{"compound": "gallium nitride", "system": "Ca_{Ga}-Be_{i} pair, charge +1, C1 but nearly Cs symmetry, local vibrational mode: the 8th highest of 9 found about its light atoms, in a phonon gap", "method": "r²SCAN", "remark": "further local modes may be missing", "fraction of the mode's kinetic energy localized on the defect's Be atom": 0.27, "mode kinetic energy fraction on N at 1.59 Å from the defect's Be": 0.21, "mode kinetic energy fraction on N at 1.67 Å from the defect's Be": 0.17, "mode kinetic energy fraction on N at 1.68 Å from the defect's Be": 0.12, "fraction of the mode's kinetic energy on a nearby Ca atom": 0.06, "kinetic energy fraction of the mode localized on a Ga neighbor at 2.30 Å from the defect Be": 0.05}
{"compound": "4H-silicon carbide", "space_group": "No. 186", "system": "Mg_{Si}-C_{i} pair, 4H polytype, charge +1, Cs symmetry, local vibrational mode: the 7th highest of 8, mostly of atoms other than the defect's C and Mg, in a phonon gap", "method": "r²SCAN", "kinetic energy fraction of the mode localized on a C neighbor at 2.11 Å from the defect Mg": 0.26, "proportion of the vibrational mode's kinetic energy localised on the carbon neighbour with the greater share among the 2 at 1.68 Å from the defect's carbon": 0.08, "kinetic energy distribution (KED) fraction of the mode for C at 1.68 Å from the defect C (lower-share atom of 2)": 0.07, "higher of the kinetic energy distribution (KED) fractions for the 2 silicon atoms 2.54 Å from the defect's magnesium": 0.06, "lesser of the fractional contributions to the mode kinetic energy from the 2 Si neighbours 2.54 Å away from the Mg of the defect": 0.06, "fraction of the mode's kinetic energy localized on the defect's C atom": 0.05}